DFT results

Crystal	System	Method	Remark	Result
hydroxylated α-Al2O3(0001) (15.3 bridging OH/nm²)	band of the O-H stretch of weakly hydrogen-bonded OH bonded to two Al (mixed with the O-H stretch of hydrogen-bonded OH bonded to two Al; one mode per cell) at the reacting site after the step O-H* + SiH2Cl2 → O-SiH2Cl* + HCl, A_cell = 1.4 nm²	DFT-PBEsol	not checked against measurements; the product may have lower forms; rough, from few k-points	infrared intensity (per cell, summed over both in-plane directions) 110 km/mol
H/Ge(100)-(2×1) at 1 ML coverage (one H on each dimerized Ge)	band of the Ge-H stretch of GeH bonded to three Ge (one mode per cell) at the reacting site after the step Ge-H* + HfCl4 → Ge-HfCl3* + HCl, A_cell = 1.3 nm²	rev-vdW-DF2	not checked against measurements; the product may have lower forms	infrared intensity (per cell, field normal to the surface) 14 km/mol
α-cristobalite SiO2(101) with 4.9 single silanols per nm²	band of the symmetric C-H stretch of CH3 bonded to N (6 modes per cell) at the reacting site before the step O-Mo(NMe2)3* → O-MoH(NMe2)2* + MeN=CH2 (earlier: Mo(NMe2)4 binds at O-H and loses NMe2 as HNMe2), 1.6 nm² cell	DFT-PBEsol	not checked against measurements	infrared intensity (per cell, field normal to the surface) 74 km/mol
bare Ru(0001)	band of the antisymmetric deformation of CH3 bonded to N (2 modes per cell) at the reacting site after the step NMe2* → NMe* + CH3* (earlier: NMe2 is adsorbed alone), 1.0 nm² cell	rev-vdW-DF2	not checked against measurements; the product may have lower forms	infrared intensity (per cell, field normal to the surface) 0.0 km/mol
NH2/NH-terminated β-Si3N4(0001) (6.0 NH2 nm⁻², 6.0 NH nm⁻²)	band of the antisymmetric Si-N stretch of N bonded to Hf and two Si (one mode per cell) at the reacting site before the step N-HfCl(NH2)2* + NH3 → N-Hf(NH2)3* + HCl (earlier: HfCl4 binds at N-H and loses Cl as HCl, then NH3 replaces the grafted group's Cl with NH2, releasing HCl (twice)), A_cell = 1.5 nm²	r2SCAN+rVV10	not checked against measurements	infrared intensity (per cell, field normal to the surface) 63 km/mol
hydroxylated m-HfO2(001) with 7.6 bridging OH/nm²	band of the antisymmetric Hf-O stretch of OH bonded to three Hf (mixed with the antisymmetric Hf-O stretch of OH bonded to two Hf; one mode per cell) at the reacting site after the step O-H* + HfCl4 → O-HfCl3* + HCl, A_cell = 1.1 nm²	DFT-PBEsol	not checked against measurements; the product may have lower forms; less sure, as it couples to atoms that were held; rough, from few k-points	infrared intensity (per cell, summed over both in-plane directions) 5.3 km/mol
Si(100)-(2×1), with one H on each dimer atom	band of the C-C stretch of CH bonded to two C (mixed with the bend of CH bonded to two C; 2 modes per cell) at the reacting site after the step Si-H* + Ir(acac)3 → Si-Ir(acac)2* + Hacac, 1.2 nm² cell	DFT-PBEsol	not checked against measurements; the product may have lower forms	infrared intensity (per cell, field normal to the surface) 1.0 km/mol
a-InGaZnO4 (6.9 OH/nm²)	band of the antisymmetric Si-Cl stretch of Cl bonded to Si (2 modes per cell) at the reacting site after the step O-H* + O-Si(SiCl3)Cl2* → (O)2Si(SiCl3)Cl* + HCl (earlier: Si2Cl6 binds at O-H and loses Cl as HCl; SiCl3 = trichlorosilyl), A_cell = 1.2 nm²	rev-vdW-DF2	not checked against measurements; one small patch, and a learned potential made the glass; the product may have lower forms	infrared intensity (per cell, field normal to the surface) 48 km/mol
bare β-Ga2O3(010)	band of the rock of CH3 bonded to N (mixed with the antisymmetric deformation of CH3 bonded to N; the highest in wavenumber of 3 such; one mode per cell) at the reacting site after the step SiMe3(NMe2) → SiMe3* + NMe2*, 1.4 nm² cell	r2SCAN+rVV10	not checked against measurements; the product may have lower forms	infrared intensity (per cell, field normal to the surface) 0.9 km/mol